Compound & Symmetry & Case & Functional & Remark & Result \\
\hline
InNi$_2$Sc$_2$ & P4/mbm & r²SCAN geometry & HSE06 + Boltzmann transport with a constant mean free path & not checked against measurements & transverse orbital magnetoresistance Δρ/ρ (averaged over three axes, with field times mean free path at 100 T nm) 1.8 %; transverse orbital magnetoresistance Δρ/ρ (averaged over three axes, with field times mean free path at 1000 T nm) 32 %; longitudinal orbital magnetoresistance Δρ/ρ (averaged over three axes, with field times mean free path at 100 T nm) 0.77 %; longitudinal orbital magnetoresistance Δρ/ρ (averaged over three axes, with field times mean free path at 1000 T nm) 9.5 % \\
isolated system of one neutral krypton atom and one neutral mercury atom & - & lowest state found, head-on (180° c.m. scattering), c.m. energies & scalar-relativistic CCSD(T) & not checked against measurements & distance of closest approach (at 1000 eV) 0.713 Å; distance of closest approach (at 3000 eV) 0.519 Å \\